Computed values

## rhombohedral MgPdF6(01-12)/rhombohedral CaCN2(01-12)
r2SCAN+rVV10 results
work of separation: 0.76 J/m²
shortest distance across: 2.19 Å
interface dipole: 2.62 eV